DFT (r2SCAN) predicts that TcSb (P63/mmc, No. 194) has a volume per atom of 20.0 Å^3/atom.